Compound; Symmetry; Theory; net spin moment [μ_B/atom]
CsTaB2O6; No. 160; r2SCAN; 0.00
magnesium tin fluoride MgSn2F6; No. 225; r²SCAN+rVV10; 0.00